First-principles data

Q: What does rev-vdW-DF2 give for the band of the antisymmetric B-O stretch of OH bonded to B (one mode per cell) at the reacting site before the step B-O-H* + HfCl4 → B-O-HfCl3* + HCl (earlier: BCl3 binds at O-H and loses Cl as HCl, then H2O replaces the grafted group's Cl with OH, releasing HCl (twice)) on SiO2(101) (α-cristobalite, 4.9 single silanols/nm²) (cell area 1.6 nm²)?
A: The average interatomic distance in the bonds that stretch is 1.380 angstrom.